Simulation summary

When monoclinic Pd8Cd7AuBi2 (C2) is calculated with HSE (remark: doubtful: it includes the strain energy of another functional's geometry), the enthalpy of mixing ΔH_mix from the I4/mmm end members Pd4Au4Bi and Pd4Cd4Bi is -16.38 meV atom⁻¹.